bare W(110) surface, one impact of a neutral 25 eV Ne atom, incident along the normal, on a line that passes 0.87 Å from W at the top and 0.84 Å from W 2.1 Å below the top, slab at 0 K, at the moment of the greatest force on the projectile by PBEsol on r²SCAN geometries (remark: not checked against measurements; one trajectory, not a mean) => potential energy referenced to the undisturbed surface and a distant projectile 16.89 eV
clean Ge(100) (p(2×2), buckled dimers), one impact of a neutral 15 eV Ar atom, incident along the normal, aimed at a point 0.1 Å from the highest Ge atom, on a line that passes 0.10 Å from Ge at the top and 1.87 Å from Ge 1.6 Å below the top, slab at 0 K, at the moment of the greatest force on the projectile by r2SCAN (remark: not checked against measurements; one trajectory, not a mean) => potential energy referenced to the undisturbed surface and a distant projectile 9.46 eV
bare monoclinic HfO2(-111) slab, one impact of a neutral 25 eV N atom, incident along the normal, on a line that passes 0.80 Å from O 1.2 Å below the top and 1.59 Å from Hf 1.2 Å below the top, slab at 0 K, at the moment of the greatest force on the projectile by r²SCAN+rVV10 on r²SCAN geometries (remark: not checked against measurements; one trajectory, not a mean) => potential energy referenced to the undisturbed surface and a distant projectile 9.06 eV
non-crystalline SiO2 with Si-CH3 groups at 4.1 per nm², one impact of a neutral 25 eV Kr atom, incident along the normal, on a line that passes 0.98 Å from H 1.2 Å above the top and 1.54 Å from H 1.4 Å above the top, slab at 0 K, at the moment of the greatest force on the projectile by PBEsol on r²SCAN geometries (remark: not checked against measurements; one trajectory, not a mean; a learned potential made the glass) => potential energy referenced to the undisturbed surface and a distant projectile 6.08 eV